Computed values

According to BEEF-vdW, the Co6Al5Ge (010) surface [Cmmm] (t_film = 18.0 Å) has a net spin moment of 0.03 μ_B/atom. According to r²SCAN+rVV10, the hexagonal perovskite RbCoCl3 (11-20) surface [P6_3/mmc] (t_film = 6.9 Å) has a net spin moment of 0.60 μ_B/atom. According to DFT-HSE06, a (100) film of PdAu4In (about 9 Å thick (on the ordered crystal's own axes), with Ni for the outermost Au) has a net spin moment of 0.33 μ_B/atom. At the DFT-PBEsol level, Ga3FeN4 [P-43m] (remark: not the ground state) shows a net spin moment of 0.62 μ_B/atom. According to DFT-r2SCAN, Cs2TlMnCl6 [Fm-3m] has a net spin moment of 0.40 μ_B/atom. According to DFT-HSE06, the Fe2Co2Ni (100) surface [I4mm] (t_film = 7.4 Å) (remark: doubtful: the run may have ended in a false, metastable or unconverged electronic or spin state) has a net spin moment of 2.16 μ_B/atom. At the DFT-HSE06 level, the Co2Pt2NiAl (010) surface [C2/m] (t_film = 5.5 Å) (remark: doubtful: the cells may be in different spin or electronic states, so their differences needn't come from the stated change) shows a net spin moment of 0.88 μ_B/atom. At the DFT-r2SCAN level, the Ni3Fe (0001) surface [P6_3/mmc] (t_film = 4.0 Å) (remark: doubtful) shows a net spin moment of 1.37 μ_B/atom. According to r²SCAN+rVV10, the inverse trirutile Cr2TeO6 (001) surface (t_film = 4.6 Å) has a net spin moment of 0.67 μ_B/atom. At the r²SCAN+rVV10 level, a two-dimensional (2D) nanosheet of CoC4N2H8O4 [C2/m] (1-layer) shows a net spin moment of 0.16 μ_B/atom. According to DFT (LDA), the double perovskite Sr2CuWO6 (100) surface (t_film = 5.4 Å) has a net spin moment of 0.10 μ_B/atom. At the DFT-r2SCAN level, Co7Pt [Fm-3m] shows a net spin moment of 1.71 μ_B/atom. According to DFT (LDA), CoPtCu4Al [Pm] has a net spin moment of 0.20 μ_B/atom. According to GAM, D03 Fe3Ni has a net spin moment of 2.29 μ_B/atom. According to DFT-r2SCAN, the ZrCo4P2 (001) surface [P4_2/mnm] (t_film = 5.2 Å) has a net spin moment of 0.83 μ_B/atom. At the DFT-HSE06 level, the FeCo3Pd3 (100) surface [Imm2] (t_film = 4.0 Å) shows a net spin moment of 1.49 μ_B/atom.